β-Si3N4(0001) slab capped with 6.0 NH2/nm² and 6.0 NH/nm², etch step (*N)2(*NH)Zr(NH2) + HF(g) + H2O(g) → (*N)2(*NH)ZrF + H2O(g) + NH3(g) (HF replacing NH2, with H2O as the proton's relay; Zr in place of the reacting Si atom; the site also has a dative bond to *NH), 1.50 nm² surface cell | r2SCAN+rVV10 (remark: a proton is already shared or passed in the adsorbed state) | ZPE correction to the coadsorption energy of both molecules before reaction 0.21 eV
non-crystalline Si2N2O with functional groups at areal densities of 1.7 nm⁻² (NH2), 3.4 nm⁻² (OH) and 3.4 nm⁻² (NH), etch step (*NH)2(*O)Si(OH) + HF(g) + H2O(g) → (*NH)2(*O)SiF + H2O(g) + H2O(g) (HF replacing OH, with H2O as the proton's relay), site: Si, initial bonds: O 1.62 Å, O 1.66 Å, N 1.70 Å, N 1.73 Å, bond broken: 1.62 Å, cell area: 1.18 nm² | r2SCAN+rVV10 (remark: one patch of a glass that a learned potential made; one site of one small amorphous model; the surface is metastable, as it has a lower form) | ZPE correction to the coadsorption energy of both molecules before reaction 0.12 eV